DFT results

When HgB2C8N8 (P-3m1) (at 0.5 GPa) is calculated with HLE16, the CBM effective mass is 1.56 m0.
When Li2Au2La (I4/mmm) (+1.6% biaxial strain in the (001) plane, other dimensions held) is calculated with AM05, the DOS near EF (about ±0.2 eV) is 0.476 states/eV per atom, the elastic strain energy is 4.573 meV/atom and the avg. in-plane stress (+ = tension) is 2.159 GPa.
When IrCo3Fe2Ti6 (I4mm) (-3% biaxial strain in the (110) plane) is calculated with PBEsol, the DOS near EF (about ±0.4 eV) is 0.931 states/eV per atom, the spin polarization P close to the Fermi level is 14.56 %, the maximum site-projected spin moment is 0.808 μ_B, the elastic strain energy is 17.36 meV/atom and the avg. in-plane stress (+ = tension) is -7.006 GPa.
When zinc-blende SiGe (F-43m) (-1.2% uniaxial strain along [001]) is calculated with LDA, the elastic strain energy is 1.065 meV/atom and the axial stress under uniaxial loading (tensile positive) is -1.340 GPa.